Calculated properties

When the reaction O-H* + Si3H8 → O-SiH2(SiH3)* + SiH4 (first ligand exchange) on α-cristobalite SiO2(101) with 4.9 single silanols per nm² (1.63 nm² cell) is calculated with HSE06-D3(BJ)//r²SCAN+rVV10 (remark: not checked against measurements), the E(pre-reaction complex) − E(surface) − E(gas-phase reactant) is -0.60 eV, the reaction energy with reactants and products at infinite separation is -0.96 eV, the ΔE from infinitely separated reactants to infinitely separated products for the best of the sites tested is -1.01 eV, the pre-desorption reaction energy E_rxn (vs. separated reactants) is -1.25 eV and the E_des of the gas-phase product is 0.29 eV.
When the reaction NH2* + aniline → NHPh* + NH3 (surface group's replacement) on β-Si₃N₄(0001) with respective NH₂ and NH surface densities of 6.0 and 6.0 nm⁻² (1.50 nm² supercell) is calculated with RPBE//r²SCAN+rVV10 (remark: not checked against measurements), the E(pre-reaction complex) − E(surface) − E(gas-phase reactant) is 0.16 eV, the reaction energy with reactants and products at infinite separation is 0.78 eV, the ΔE from infinitely separated reactants to infinitely separated products for the best of the sites tested is 0.31 eV, the pre-desorption reaction energy E_rxn (vs. separated reactants) is 0.97 eV and the E_des of the gas-phase product is -0.19 eV.